{"formula": "La1 Pd2 Sb2", "sg": "P4/nmm", "xc": "DFT (LDA)", "near-Fermi-level density of states (DOS, window half-width ≈ 0.4 eV) [states/eV per atom]": 0.409}
{"formula": "ordered Ta0.5Nb0.5C", "sg": "P4/mmm", "case": "neutral Ta-site vacancy, 32-atom cell", "xc": "RPBE", "near-Fermi-level density of states (DOS, window half-width ≈ 0.4 eV) [states/eV per atom]": 0.323}
{"formula": "C2 Mo1 Ta1", "sg": "P-6m2", "case": "neutral Ta-site vacancy, 36-atom cell", "xc": "DFT (PBEsol)", "near-Fermi-level density of states (DOS, window half-width ≈ 0.4 eV) [states/eV per atom]": 0.466}
{"formula": "YNi5", "sg": "P6/mmm", "case": "Fe substituting for Ni (6-fold site), 6.67% Fe", "xc": "DFT (PBEsol)", "near-Fermi-level density of states (DOS, window half-width ≈ 0.4 eV) [states/eV per atom]": 1.082, "electron spin polarization in an energy window around E_F [%]": -34.86, "net spin magnetisation per cell [μB]": 6.836, "maximum local spin moment [μB]": 2.630}
{"formula": "Ti2CN", "sg": "R-3m", "case": "neutral Ti vacancy, 28-atom cell", "xc": "DFT (PBEsol)", "near-Fermi-level density of states (DOS, window half-width ≈ 0.4 eV) [states/eV per atom]": 0.218}
{"formula": "PtNi3Al4", "sg": "R3", "xc": "DFT (PBEsol)", "near-Fermi-level density of states (DOS, window half-width ≈ 0.4 eV) [states/eV per atom]": 0.262}
{"formula": "Al3 Co2 In1 Mn2", "sg": "Fmmm", "xc": "DFT (PBEsol)", "near-Fermi-level density of states (DOS, window half-width ≈ 0.4 eV) [states/eV per atom]": 0.813, "electron spin polarization in an energy window around E_F [%]": -40.70, "maximum local spin moment [μB]": 1.908}
{"formula": "N3 Nb2 Ta1", "sg": "P-6m2", "case": "neutral N-site vacancy (next to 3 Nb and 3 Ta), 24-atom cell", "xc": "DFT (PBE)", "near-Fermi-level density of states (DOS, window half-width ≈ 0.4 eV) [states/eV per atom]": 0.276}